First-principles data

Compound  Space group  Functional  Result
LiSr3TaO6  R-3c  PW91  calculated band gap 3.81 eV
AgH3Li  R3c  DFT-PBE  D(E) averaged from about 0.2 eV below to about 0.2 eV above EF 0.112 states/eV per atom